Task: estimate the transition-state theory on r2SCAN+rVV10 (no better than guessing on published processes) result for the initial uptake of MoCl5 after the inhibitor butanoic acid (100 Pa; a layer with a one-molecule gap in each cell wherever it stays) on bare Mo(110) against amorphous Si3N4 having 4.3 NH2 and 4.3 NH sites per nm² (precursor at 10 Pa) (remark: this method missed its lab check on sticking probabilities; first steps on ideal surfaces, not a film's selectivity; one patch of a glass that a learned potential made; the slab has a lower form; this approach missed its lab check on selectivity; uptake on Si3N4 is rough).
Answer: log10[uptake rate on Mo(110) / uptake rate on Si3N4] at 250 °C 9.9